Computed values

Crystal & Space group & System & Method & Strain normal to the (0001) plane [%] \\
\hline
vanadium nitride & P6$_{3}$/mmc, hexagonal & -3% biaxial strain in the (0001) plane & r²SCAN & 1.364 \\